Crystal, Case, Theory, Remark, "In 1s binding energy shift without final-state effects, relative to the In average in the defect-free film [eV]", "In 1s BE shift (initial state only, same atom, defective minus pristine) [eV]"
a-In–Ga–Zn–O with cation ratio In:Ga:Zn = 5:1:6, "In atom (bonded to 5 O; 2.79 Å from the defect) at an O vacancy holding two H (charge +2; as one H on metal and a hydroxyl; the missing O was bonded to 1 In, 1 Ga and 1 Zn; nearest metals Zn at 1.7 Å, Ga at 2.0 Å, In at 2.8 Å, Zn at 3.3 Å and Zn at 3.3 Å)", DFT-r2SCAN, "not checked against measurements; a learned potential made the glass; without the cell's charged background, about 0.2 eV higher per unit of positive charge; with the core hole its sign may differ", 0.39, 0.04
In2O3 (amorphous), "In atom (bonded to 4 O; 2.77 Å from the defect) at an O vacancy (charge +2; the missing O was bonded to 3 In; nearest metals In at 2.4 Å, In at 2.6 Å, In at 2.8 Å, In at 3.8 Å and In at 3.9 Å)", DFT-r2SCAN, "not checked against measurements; a learned potential made the glass; without the cell's charged background, about 0.2 eV higher per unit of positive charge; with the core hole its sign may differ", 0.44, 0.32
amorphous InGaZnO4 (cooled at 270 K/ps), "In atom (bonded to 5 O; to 6 O without the defect; 2.50 Å from the defect) at an O vacancy holding one H (charge +1; as H on metal; the missing O was bonded to 2 In and 1 Ga; nearest metals Ga at 1.9 Å, In at 2.1 Å, In at 2.5 Å, Ga at 3.5 Å and In at 3.5 Å)", DFT-r2SCAN, "not checked against measurements; a learned potential made the glass; without the cell's charged background, about 0.2 eV higher per unit of positive charge; with the core hole its sign may differ", 0.11, 0.35
amorphous In-Ga-Zn oxide (In:Ga:Zn = 2:1:2), "In atom (bonded to 6 O; 3.91 Å from the defect) at an O vacancy holding one H (charge +1; as H on metal; the missing O was bonded to 3 In and 1 Ga; nearest metals Ga at 1.8 Å, In at 2.4 Å, In at 2.5 Å, In at 2.5 Å and Ga at 3.6 Å)", DFT-r2SCAN, "not checked against measurements; a learned potential made the glass; without the cell's charged background, about 0.2 eV higher per unit of positive charge; with the core hole its sign may differ", -0.53, 0.02
a-In–Ga–Zn–O with cation ratio In:Ga:Zn = 5:1:3, "In atom (bonded to 6 O; 3.67 Å from the defect) at an O vacancy holding two H (charge 0; as two H on metals; the missing O was bonded to 3 In and 1 Zn; nearest metals In at 2.0 Å, In at 2.5 Å, Zn at 2.5 Å, In at 2.7 Å and In at 2.8 Å)", DFT-r2SCAN, not checked against measurements; a learned potential made the glass; includes a lasting rearrangement of the glass; with the core hole its sign may differ, -0.13, 0.08
a-In–Ga–Zn–O with cation ratio In:Ga:Zn = 2:1:1, "In atom (bonded to 6 O; 2.53 Å from the defect) at interstitial H (charge -1; as a hydroxyl; nearest metals In at 2.5 Å, Zn at 2.5 Å, In at 2.6 Å, In at 2.6 Å and Zn at 2.7 Å)", DFT-r2SCAN, "not checked against measurements; a learned potential made the glass; metals trap two of the electrons, and in HSE06 such forms are almost never as stable as charge +1; without the cell's charged background, about 0.2 eV higher per unit of positive charge; with the core hole its sign may differ", 0.30, -0.07
a-In–Ga–Zn–O with cation ratio In:Ga:Zn = 3:1:2, "In atom (bonded to 6 O; 3.22 Å from the defect) at an O vacancy holding one H (charge -1; as H on metal; the missing O was bonded to 3 In and 1 Zn; nearest metals In at 1.7 Å, In at 2.1 Å, In at 2.5 Å, In at 2.7 Å and Zn at 3.7 Å)", DFT-r2SCAN, "not checked against measurements; a learned potential made the glass; it may ionize in a larger cell; metals trap two of the electrons, and in HSE06 such forms are almost never as stable as charge +1; without the cell's charged background, about 0.2 eV higher per unit of positive charge; with the core hole its sign may differ", -0.53, -0.17
amorphous In-Zn-O with In:Zn = 2:1, "In atom (bonded to 5 O; 2.81 Å from the defect) at interstitial H (charge +1; as a hydroxyl; nearest metals In at 2.4 Å, In at 2.7 Å, In at 2.8 Å, In at 2.9 Å and In at 3.3 Å)", DFT-r2SCAN, "not checked against measurements; a learned potential made the glass; without the cell's charged background, about 0.2 eV higher per unit of positive charge; with the core hole its sign may differ", -0.07, -0.02
a-In–Ga–Zn–O with cation ratio In:Ga:Zn = 4:2:3, "In atom (bonded to 5 O; to 6 O without the defect; 2.44 Å from the defect) at an O vacancy (charge 0; the missing O was bonded to 4 In; nearest metals In at 2.2 Å, In at 2.2 Å, In at 2.4 Å, In at 2.4 Å and In at 3.1 Å)", DFT-r2SCAN, not checked against measurements; a learned potential made the glass; with the core hole its sign may differ, -0.20, -0.26
amorphous In-Ga-Zn oxide (In:Ga:Zn = 2:2:1), "In atom (bonded to 5 O; to 6 O without the defect; 2.85 Å from the defect) at interstitial H (charge -1; as a hydroxyl; nearest metals In at 2.5 Å, Zn at 2.5 Å, In at 2.9 Å, Zn at 3.0 Å and In at 3.2 Å)", DFT-r2SCAN, "not checked against measurements; a learned potential made the glass; metals trap two of the electrons, and in HSE06 such forms are almost never as stable as charge +1; includes a lasting rearrangement of the glass; without the cell's charged background, about 0.2 eV higher per unit of positive charge; with the core hole its sign may differ", -0.30, -0.43
a-In–Ga–Zn–O with cation ratio In:Ga:Zn = 10:1:1, "In atom (bonded to 5 O; 3.02 Å from the defect) at interstitial H (charge +1; as a hydroxyl; nearest metals In at 2.7 Å, In at 2.7 Å, In at 2.8 Å, In at 2.8 Å and In at 2.9 Å)", DFT-r2SCAN, "not checked against measurements; a learned potential made the glass; without the cell's charged background, about 0.2 eV higher per unit of positive charge; with the core hole its sign may differ", -0.12, 0.14
amorphous In-Zn-O with In:Zn = 1:1, "In atom (bonded to 6 O; 2.81 Å from the defect) at interstitial H (charge +1; as a hydroxyl; nearest metals Zn at 2.4 Å, Zn at 2.6 Å, In at 2.6 Å, In at 2.8 Å and In at 3.0 Å)", DFT-r2SCAN, "not checked against measurements; a learned potential made the glass; without the cell's charged background, about 0.2 eV higher per unit of positive charge; with the core hole its sign may differ", 0.34, 0.22
amorphous In-Ga-O with In:Ga = 3:1, "In atom (bonded to 4 O; to 5 O without the defect; 2.26 Å from the defect) at an O vacancy (charge 0; the missing O was bonded to 3 In; nearest metals In at 1.8 Å, In at 2.2 Å, In at 2.3 Å, In at 2.8 Å and Ga at 3.8 Å)", DFT-r2SCAN, not checked against measurements; a learned potential made the glass; with the core hole its sign may differ, 0.31, 0.34
a-In–Ga–Zn–O with cation ratio In:Ga:Zn = 4:1:1, "In atom (bonded to 5 O; 2.67 Å from the defect) at interstitial H (charge +1; as a hydroxyl; nearest metals Ga at 2.4 Å, In at 2.7 Å, In at 2.7 Å, Ga at 2.9 Å and Ga at 3.1 Å)", DFT-r2SCAN, "not checked against measurements; a learned potential made the glass; without the cell's charged background, about 0.2 eV higher per unit of positive charge; with the core hole its sign may differ", 0.50, 0.37
amorphous In-Ga-O with In:Ga = 1:1, "In atom (neighbours O at 2.06, 2.07, 2.12, 2.14 and 2.34 Å; nearest metal Ga at 3.19 Å; 2.56 Å from the defect) at interstitial H (charge +1; as a hydroxyl; nearest metals Ga at 2.4 Å, In at 2.6 Å, In at 2.6 Å, In at 2.9 Å and In at 3.2 Å)", DFT-r2SCAN, "not checked against measurements; a learned potential made the glass; without the cell's charged background, about 0.2 eV higher per unit of positive charge; with the core hole its sign may differ", 0.76, 0.54
a-In–Ga–Zn–O with cation ratio In:Ga:Zn = 1:1:2, "In atom (bonded to 6 O; 2.62 Å from the defect) at interstitial H (charge -1; as a hydroxyl; nearest metals Zn at 2.5 Å, In at 2.6 Å, Zn at 2.6 Å, Zn at 2.9 Å and Zn at 3.0 Å)", DFT-r2SCAN, "not checked against measurements; a learned potential made the glass; it may ionize in a larger cell; metals trap two of the electrons, and in HSE06 such forms are almost never as stable as charge +1; includes a lasting rearrangement of the glass; without the cell's charged background, about 0.2 eV higher per unit of positive charge; with the core hole its sign may differ", 0.09, 0.15